DFT results

r²SCAN+rVV10 predicts that CH2F2/RuAl(110), clean surface (molecularly adsorbed at 1.00 per nm²) has a Bader net charge on the adsorbed molecule or its fragments of -0.04 e and a ΔWF on adsorption of -0.72 eV.